## BiAs2S4 (P1), p-type carriers
r²SCAN + SOC results
remark: The undoped crystal's own electrons and holes change the coefficient by 10 μV/K or more up to 10¹⁸ per cm³ at 900 K, and the second set's often at heavier doping and lower temperature too. Those values hang on the gap, and on giving electrons and holes the same relaxation time. r2SCAN usually makes a gap too narrow. HSE06 gives these bands a gap of 1.36 eV
highest power factor over relaxation time (300 K): 8.1 ×10¹⁰ W/(m K² s)
highest power factor over relaxation time (600 K): 14 ×10¹⁰ W/(m K² s)
highest power factor over relaxation time (900 K): 15 ×10¹⁰ W/(m K² s)